* bare (10-10) surface of GaN, ordered monolayer of the sulfonic acid C18H38O3S (R-SO3H → RSO3* + H*, R = octadecyl, H* on a surface anion), 3.04 molecules/nm², 1 per cell: rev-vdW-DF2 tail gauche bond count 0 per cell, average number of bonds formed with the substrate 2 per molecule, average O(molecule)–Ga(surface) bond distance 2.00 Å
* wurtzite ZnO, substitutional Cu impurity at the Zn site adjacent to a substitutional Sn impurity at the Zn site, most stable geometry for each charge state: HSE06 (remark: its two charges lie on unlike sites or axes; not checked against measurements) (+2/+1) thermodynamic transition level above the valence band edge 1.76 eV, d(ET − EV)/dp, +2/+1 level 3 meV/GPa, shift per unit pressure of the (+2/+1) trap depth measured from the conduction band edge, EC − ET 14 meV/GPa